Calculated properties

When SrSn2Sb2As4 in P-3m1 is calculated with PBEsol, the volume is 26.1 Å³ per atom.